r²SCAN+rVV10 run on bare Ta(110), surface Ta atom (bonded to 10 Ta, and to O of the adsorbate; level with the adsorbate-free surface's top heavy atom; one of 3 alike) beside the adsorbed product of the step Ru(dmbd)(CO)3 → Ru(dmbd)(CO)2* + CO* (dmbd = 2,3-dimethylbutadiene), coverage 0.81 per nm² (remark: the product may have lower forms) finished: d_min(Ta–Ta) = 2.73 Å, longest Ta–Ta bond length = 3.37 Å, substrate–adsorbate bond distance d(Ta–O) = 2.20 Å
RPBE//rev-vdW-DF2 run on WHCl₅ on W(110) (remark: the same calculation in rev-vdW-DF2 missed its lab check; a pose with a barely broken bond is lower; some starts fell apart, so it may be short-lived) finished: E_f [reference phases: W(s), HCl(g), H₂(g)] = -3.46 eV
rev-vdW-DF2 on r²SCAN+rVV10 geometries run on single Cu atom on freestanding pristine hexagonal bilayer SiO₂ (remark: not checked against measurements) finished: through-sheet diffusion barrier from the deepest site = 0.35 eV
RPBE//rev-vdW-DF2 run on elementary step Ti(NH₃)F₄* → Ti(NH₂)F₄* + H* at the N/Ti-terminated (100) surface of TiN finished: Ea from the adsorbed reactant = 1.58 eV
HSE06 hybrid DFT run on anti-CdI2-type dititanium oxide (P3̄m1), at the r2SCAN equilibrium geometry finished: average carrier speed at the Fermi level = 6.08 ×10⁵ m/s
r²SCAN-D4/SMD//B3LYP-D4 with no outer waters run on aqueous conversion of [NbO(OH)4(H2O)]⁻ (distorted octahedral, singlet) to [NbO(OH)4]⁻ (square pyramidal, singlet), balanced with H2O(l) (remark: not checked against measurements) finished: standard Gibbs energy change at 25 °C = -3.4 kJ/mol
HSE06 ΔSCF on r²SCAN geometries run on 4H-silicon carbide, point defect O_C, 4H polytype, charge +2, on the C site with 4 Si at 1.88 to 1.90 Å, atom: C with 4 Si at 1.84 to 1.93 Å, 3.1 Å from the defect (remark: such values missed their lab check) finished: C 1s BE shift referenced to the same crystallographic site in the pristine host = 0.99 eV, C 1s XPS chemical shift vs. the mean of all carbon sites in the defect-free crystal = 1.02 eV
r2SCAN meta-GGA run on monoclinic zirconia (P2₁/c), point defect Hᵢ, charge -1, C1 symmetry, atom: the defect's H, with 3 Zr and 4 O as neighbours finished: largest principal self-force constant with all other atoms frozen = 7.58 eV/Å², middle eigenvalue of the on-site force-constant matrix with all other atoms held fixed = 6.56 eV/Å², self-force constant along the softest principal axis with the rest of the lattice frozen = 2.93 eV/Å², harmonic ZPE(H) − ZPE(D) = 65 meV
r²SCAN+rVV10 run on P42/nmc-phase ZrO₂ whose cation sites are 6.25% Mg and whose O sites are 3.12% vacant, the vacancies compensating the dopant, lattice-matched to the polar phase's (001) plane under +2% biaxial strain, own minimum-energy orientation, cation disorder from a single Zr₃₀Mg₂O₆₂ SQS (remark: this method missed its lab check; the tetragonal cell is distorted, and is tetragonal only on average; the cell is held, and may deform if free; linear only in small fields) finished: one third of the trace of the static dielectric tensor at fixed strain = 102.5, static permittivity normal to the film at fixed strain, with its fourfold axis in the film's plane = 55.1, smallest principal component of the clamped static dielectric tensor = 20.2, intermediate principal clamped static permittivity ε^S = 47.3, ε_max^S (static, largest principal value) = 240.0
ωB97M-V//ωB97X-D3(BJ) run on gas-phase reaction MoOCl4 + Si(CH3)(OSiH3)3 → MoO(CH3)Cl3 + SiCl(OSiH3)3, second reactant: a molecular model of a methyl; surface modeled: a low-k organosilicate (remark: not checked against measurements) finished: ΔH_rxn at 298 K = -11.1 kJ/mol, ΔrG(100 °C, 1 bar) = -23.6 kJ/mol, ΔrG(200 °C, 1 bar) = -26.3 kJ/mol, ΔrG(300 °C, 1 bar) = -28.8 kJ/mol, ΔrG(400 °C, 1 bar) = -31.1 kJ/mol
PBEsol on HSE06 geometries run on zinc-blende GaAs (F-43m), O on As's site, charge 0, spin 1/2, about C3v symmetry, nucleus: Ga with 4 As at 2.45 to 2.46 Å, 4.05 Å from the atom with the most spin, mean of 3 alike (remark: this charge is never the stable one; the isotropic part lacks core polarization) finished: ⁶⁹Ga isotropic hyperfine coupling = 110 MHz, axial hyperfine coupling constant b of ⁶⁹Ga (with A∥ = a + 2b) = 4.51 MHz
PBE0-D3(BJ) run on gaseous Zr(NHMe)4 finished: μ = 0.42 D, E(HOMO) = -6.05 eV, computed E_gap (HOMO-LUMO) = 5.74 eV, vibrational zero-point energy = 558.5 kJ/mol, standard absolute molar entropy, 298 K = 539 J/(mol K), harmonic wavenumber of the most intense infrared absorption = 2989 1/cm